Computed values

According to diffusion Monte Carlo on cohesion (with LDA's fixed nodes, against r2SCAN+rVV10), Sr2SeI2 (space group R-3m, #166) has a DMC correction to E_coh of -0.13 eV per atom. At the diffusion Monte Carlo on cohesion (with LDA's fixed nodes, against r2SCAN+rVV10) level, MgCN2 (space group Pnma, #62) shows a DMC correction to E_coh of -0.13 eV per atom. According to diffusion Monte Carlo on cohesion (with LDA's fixed nodes, against r2SCAN+rVV10), Y2Zr2O2N2I3F (space group C2/m, #12) has a DMC correction to E_coh of -0.04 eV per atom. At the diffusion Monte Carlo on cohesion (with LDA's fixed nodes, against r2SCAN+rVV10) level, Al7Te10 (space group R32, #155) shows a DMC correction to E_coh of -0.08 eV per atom. At the diffusion Monte Carlo on cohesion (with LDA's fixed nodes, against r2SCAN+rVV10) level, B6S (space group R-3m) shows a DMC correction to E_coh of -0.28 eV per atom. At the diffusion Monte Carlo on cohesion (with LDA's fixed nodes, against r2SCAN) level, SiF4 (space group I-43m, #217) shows a DMC correction to E_coh of 0.07 eV per atom. According to diffusion Monte Carlo on cohesion (with LDA's fixed nodes, against r2SCAN), wurtzite-derived Zn2PN3 has a DMC correction to E_coh of 0.01 eV per atom. According to diffusion Monte Carlo on cohesion (with LDA's fixed nodes, against r2SCAN), Cs12C2Te5 (space group P-62m, #189) has a DMC correction to E_coh of 0.11 eV per atom. According to diffusion Monte Carlo on cohesion (with LDA's fixed nodes, against r2SCAN), Si2O3F2 (space group P321, #150) has a DMC correction to E_coh of 0.05 eV per atom. At the diffusion Monte Carlo on cohesion (with LDA's fixed nodes, against r2SCAN) level, CsSrI3 (space group Pnma, #62) shows a DMC correction to E_coh of 0.09 eV per atom. According to diffusion Monte Carlo on cohesion (with LDA's fixed nodes, against r2SCAN), Li5PS4Cl2 (space group Amm2, #38) has a DMC correction to E_coh of 0.05 eV per atom. At the diffusion Monte Carlo on cohesion (with LDA's fixed nodes, against r2SCAN) level, AlBO3 (space group C2/c) shows a DMC correction to E_coh of -0.01 eV per atom. According to diffusion Monte Carlo on cohesion (with LDA's fixed nodes, against r2SCAN), SiCl4 (space group Pbcn, #60) has a DMC correction to E_coh of 0.10 eV per atom. According to diffusion Monte Carlo on cohesion (with LDA's fixed nodes, against r2SCAN), SiBr (space group P-3m1, #164) has a DMC correction to E_coh of 0.08 eV per atom. At the diffusion Monte Carlo on cohesion (with LDA's fixed nodes, against r2SCAN) level, SbO(AsO4) (space group C2/c) shows a DMC correction to E_coh of 0.08 eV per atom. According to diffusion Monte Carlo on cohesion (with LDA's fixed nodes, against r2SCAN), LiAlB4C4 (space group C2/m, #12) has a DMC correction to E_coh of -0.07 eV per atom.